First-principles data

When a neutral native N interstitial (N_i) in Mo1 N2 V1 [P-6m2] (32-atom cell, μ_i = μ_i(pure element)) is calculated with PW91 (remark: doubtful: it includes the strain energy of another functional's geometry), the energy of formation is 3.8 eV.
When a neutral missing Mg atom (VMg) (site 2 of 2) in ordered MgZr0.5Ti0.5S3 [R3] (40-atom cell, μ_i = μ_i(pure element)) is calculated with DFT-PBE, the energy of formation is 4.7 eV.
We ran DFT-PBEsol on a neutral S antisite on the Sn site (SSn) in Hf1 S4 Sn1 [P-3m1] (24-atom cell, μ_i = μ_i(pure element)) (remark: doubtful: it includes the strain energy of another functional's geometry) and found that its energy of formation is 2.3 eV.
When the neutral H interstitial (H_i) in ditantalum silicide [I4/mcm] (supercell size: 24 atoms, chemical potential limit: Si-rich) is calculated with DFT (LDA), the energy of formation is -0.5 eV.
When a neutral native Ga interstitial (Ga_i) in ordered Ga0.2Al0.8As0.8Sb0.2 [R3m] (40-atom cell, μ_i = μ_i(pure element)) is calculated with DFT-PBE (remark: doubtful: it includes the strain energy of another functional's geometry), the energy of formation is 2.2 eV.
When a neutral missing Ti atom (VTi) (site 2 of 5) in ordered TiSi0.75Ge0.25 [P2/m] (32-atom cell, μ_i = μ_i(pure element)) is calculated with SCAN (remark: doubtful: it includes the strain energy of another functional's geometry), the energy of formation is 1.7 eV.
We ran PET-OMat-S (machine-learned potential) on a neutral Fe vacancy (site 4 of 4) in Fe7Ni [Cmmm] (32-atom cell, Ni-rich) and found that its energy of formation is 2.0 eV.
When a neutral native O interstitial (O_i) in Nb1 O8 V3 [Cmmm] (24-atom cell, μ_i = μ_i(pure element)) is calculated with DFT (r2SCAN), the energy of formation is 0.9 eV.
We ran PET-OMat-S (machine-learned potential) on a neutral missing Si atom (VSi) (site 2 of 6) in Ge5 Si6 Sn1 [P3m1] (36-atom cell, μ_i = μ_i(pure element)) and found that its energy of formation is 0.2 eV.
When a neutral Si antisite on the Sn site (SiSn) (site 1 of 2) in Ge3 Si2 Sn1 [P3m1] (36-atom cell, μ_i = μ_i(pure element)) is calculated with DFT-PBE, the energy of formation is -0.3 eV.
When a neutral O interstitial in SnGe7 [P3m1] (32-atom cell, Ge-rich) is calculated with DFT-PBE (remark: doubtful: it includes the strain energy of another functional's geometry), the energy of formation is -1.3 eV.
We ran MACE-MPA-0 (machine-learned potential) on the neutral O interstitial (O_i) in tantalum disilicide [P3_212] (supercell size: 27 atoms, chemical potential limit: Ta-rich) and found that its energy of formation is 0.4 eV.
When a neutral Li-on-Sn antisite (next to 13 Li and 1 Sn) in Li7Sn2 [Cmmm] (36-atom cell, Sn-rich) is calculated with DFT-PBEsol, the energy of formation is 2.1 eV.
When a neutral missing Si atom (VSi) (site 1 of 2) in ordered Ge0.5Si2.5N4 [I-4] (28-atom cell, μ_i = μ_i(pure element)) is calculated with PBE+D3(BJ) (remark: doubtful: it includes the strain energy of another functional's geometry), the energy of formation is 10.4 eV.
We ran DFT-PBE on a neutral Cr antisite on the La site (CrLa) in B1 Cr2 La1 O6 [R32] (40-atom cell, μ_i = μ_i(pure element)) and found that its energy of formation is 3.0 eV.
When the neutral H interstitial (H_i) in Ge2 Sb1 Sc1 Te5 [P3m1] (36-atom cell, μ_i = μ_i(pure element)) is calculated with rev-vdW-DF2, the energy of formation is 1.2 eV.
When a neutral missing Sb atom (VSb) in ordered In0.25Ga0.75Sb [P-43m] (32-atom cell, μ_i = μ_i(pure element)) is calculated with DFT-PBE (remark: doubtful), the energy of formation is 2.2 eV.
When a neutral missing Sb atom (VSb) in ordered In0.5Al0.5As0.5Sb0.5 [Pmm2] (32-atom cell, μ_i = μ_i(pure element)) is calculated with MACE-MPA-0 (machine-learned potential), the energy of formation is 2.0 eV.
When a neutral missing C atom (VC) in C1 N2 Zr3 [P-3m1] (24-atom cell, μ_i = μ_i(pure element)) is calculated with DFT-PBE (remark: doubtful: it includes the strain energy of another functional's geometry), the energy of formation is 1.6 eV.
When the neutral H interstitial (H_i) in ordered GaAs0.75P0.25 [P-43m] (32-atom cell, μ_i = μ_i(pure element)) is calculated with SevenNet-l3i5 (machine-learned potential), the energy of formation is 0.8 eV.
We ran PET-OMat-S (machine-learned potential) on a neutral missing Al atom (VAl) in ordered MgAl0.5In0.5 [P2/m] (32-atom cell, μ_i = μ_i(pure element)) and found that its energy of formation is 0.5 eV.
We ran MACE-MPA-0 (machine-learned potential) on a neutral S vacancy (next to 1 Hg and 3 Mg) in MgHgS2 [R3m] (28-atom cell, from the pure elements) and found that its energy of formation is 2.4 eV.
We ran DFT-PBE on a neutral Pt vacancy in PtFe [C2/m] (32-atom cell, Fe-rich) and found that its energy of formation is 1.8 eV.
When a neutral missing Hf atom (VHf) (next to 3 C and 3 N) in ordered Hf1.5Ti1.5CN2 [Cm] (36-atom cell, μ_i = μ_i(pure element)) is calculated with r2SCAN+SOC (remark: doubtful: it includes the strain energy of another functional's geometry), the energy of formation is 4.6 eV.
When a neutral Si antisite on the C site (SiC) (site 5 of 6) in C2 Si1 Ta1 [P3m1] (36-atom cell, μ_i = μ_i(pure element)) is calculated with PET-MAD-S 1.6 (machine-learned potential), the energy of formation is 3.3 eV.
We ran DFT-PBEsol on a neutral Ir vacancy in fcc Ir [Fm-3m] (27-atom cell, from the pure elements) (remark: doubtful) and found that its energy of formation is 2.4 eV. In the lab, Ir (Fm-3m) shows a vacancy formation energy of 1.97 eV.
We ran PBE+D3 on a neutral Cu antisite on the Zn site (CuZn) in Be4 Cu1 Zn1 [F-43m] (48-atom cell, μ_i = μ_i(pure element)) (remark: doubtful: it includes the strain energy of another functional's geometry) and found that its energy of formation is -0.5 eV.
We ran DFT-PBE on a neutral native Si interstitial (Si_i) in Ge2 Ir1 Ni7 Si6 [Pm] (32-atom cell, μ_i = μ_i(pure element)) and found that its energy of formation is 2.6 eV.
When a neutral missing Nb atom (VNb) in cubic niobium-tin (supercell size: 32 atoms, chemical potential limit: Sn-rich) is calculated with DFT (r2SCAN) (remark: doubtful: it includes the strain energy of another functional's geometry), the energy of formation is 1.5 eV.
We ran r2SCAN+rVV10 on a neutral missing Te atom (VTe) (site 1 of 3) in ordered MoS0.5Te1.5 [P3m1] (24-atom cell, μ_i = μ_i(pure element)) (remark: doubtful: it includes the strain energy of another functional's geometry) and found that its energy of formation is 2.8 eV.
When a neutral missing Ag atom (VAg) in Ag1 In1 Li2 [F-43m] (32-atom cell, μ_i = μ_i(pure element)) is calculated with DFT (r2SCAN), the energy of formation is 1.2 eV.
When a neutral missing Sn atom (VSn) in Ge5 Sn1 [P3m1] (supercell size: 24 atoms, chemical potential limit: Ge-rich) is calculated with DFT (LDA) (remark: doubtful: it includes the strain energy of another functional's geometry), the energy of formation is 2.5 eV.